Calculations on ZnSnP2(101) [I-42d] with a CdSnP2(101) [I-42d] overlayer, lattice match 3 with r2SCAN+rVV10 with HSE06 band edges (remark: not checked against measurements) yield a band offset VBM(CdSnP2) − VBM(ZnSnP2) of -0.01 eV and a band offset CBM(CdSnP2) − CBM(ZnSnP2) of -0.53 eV.
Calculations on P-3m1 MgI2(0001) on F-43m BN(110) with r2SCAN+rVV10 with HSE06 band edges yield a band offset VBM(MgI2) − VBM(BN) of 1.09 eV and a band offset CBM(MgI2) − CBM(BN) of -0.56 eV.